Calculated properties

When Ag in an interstitial position in monoclinic HfO$_2$ in P2$_1$/c (charge 0, spin 1/2, about C1 symmetry, nucleus: Hf with 7 O at 2.03 to 2.30 Å, 4.36 Å from the atom with the most spin) is calculated with r2SCAN on HSE06 geometries (remark: this charge is never the stable one), the net spin on the atom (in its Voronoi cell) is 0.018 electrons. We ran DD-PBE0 on HSE06 geometries on La on Zr's site next to W on Hf's site in HfZrO4 in Pc (polar orthorhombic phase, Hf and Zr in alternate (001) planes, charge -2, spin 3/2, about C1 symmetry, nucleus: Zr with 7 O at 2.05 to 2.22 Å, 3.48 Å from the atom with the most spin) and found that its net spin on the atom (in its Voronoi cell) is 0.011 electrons. When a Ga substitutional complexed with Cr in an interstitial position in diamond cubic Si (charge +1, spin 2, about Cs symmetry, nucleus: Si with 4 Si at 2.33 to 2.42 Å and 1 Cr at 2.52 Å, 2.52 Å from the atom with the most spin, mean of 2 alike) is calculated with r2SCAN on HSE06 geometries, the net spin on the atom (in its Voronoi cell) is 0.071 electrons. We ran DD-PBE0 on HSE06 geometries on Pd on the Si site in 4H-CSi in P6$_3$mc (4H polytype, charge -2, spin 1, on the hexagonal site of Si, about C3v symmetry, nucleus: Si with 4 C at 1.83 to 1.90 Å, 3.07 Å from the atom with the most spin, mean of 6 alike) (remark: the ground state is unsure) and found that its net spin on the atom (in its Voronoi cell) is 0.026 electrons. When Cd on Ga's site next to Cd on Ga's site in zinc-blende GaP in F-43m (charge -1, spin 1/2, about C2v symmetry, nucleus: Ga with 4 P at 2.30 to 2.37 Å, 2.3 Å from the atom with the most spin, mean of 2 alike) is calculated with HSE06, the net spin on the atom (in its Voronoi cell) is -0.001 electrons, the net s spin on the atom (in its PAW sphere) is -0.003 electrons, the net p spin on the atom (in its PAW sphere) is -0.008 electrons and the net d spin on the atom (in its PAW sphere) is 0.008 electrons.